Crystal & Symmetry & Case & Theory & Remark & Result \\
\hline
LiVO$_2$ (lithium vanadium oxide) & I4$_1$/amd, no. 141 & - & r2SCAN & the magnetic order is undecided & largest atomic moment 1.42 μB; magnetisation 0.00 T; size of the spin polarisation at Fermi level 0.00 % \\
W3O6(P2O7) & Pnma & - & r²SCAN+rVV10 & - & formation energy -2.35 eV/atom \\
NaLaScTaO6 & Pc & - & LDA & - & bulk modulus 169 GPa \\
AlCrO$_3$ (aluminum chromium oxide) & R3c, no. 161 & temperature: 600, mass of: Al, mass: 52.0 & Boltzmann equation in r²SCAN+U, with Al's mass set to 52 & without scattering by spins & lattice thermal conductivity along b at 600 K by the Boltzmann equation in r2SCAN+U, with one element's mass changed 12.35 W/(m K); lattice thermal conductivity along c at 600 K by the Boltzmann equation in r2SCAN+U, with one element's mass changed 13.53 W/(m K) \\
CaTa$_2$O$_4$ (calcium tantalum oxide) & Pnnm, no. 58 & - & HSE06 & - & net magnetic moment 0.00 μB/atom \\
Ba2Mg4BiSb3 & P-3m1 & - & r2SCAN & - & calculated band gap 1.12 eV \\
HgBe$_4$Te$_4$ (mercury beryllium telluride) & R3m, no. 160 & - & r2SCAN & - & bulk modulus 51 GPa \\
FeSbO4 & Cmmm & - & r²SCAN+U & - & formation energy -1.69 eV/atom \\